compound; functional; distance to the closest Ag atom at the energetically most favorable site [Å]; height h at the preferred adsorption site, above the top atom of the clean surface [Å]; Bader charge at the most stable site [e]; magnitude of the Hirshfeld atomic spin population N↑ − N↓ of the adatom at the minimum-energy site [Bohr magnetons]; E_hcp − E_fcc [eV]
one Mn adatom on the Ag(111) surface biaxially compressed by 1.5%; r2SCAN+rVV10; 2.67; 2.06; 0.56; 5.06; 0.007